tetragonal La2NiScO6 (P4/mmm) by DFT-PBEsol (remark: doubtful) => net magnetization 0.02 Bohr magnetons per atom
monoclinic Pt4VSi3 (Pm) by DFT-PBE => net magnetization 0.23 Bohr magnetons per atom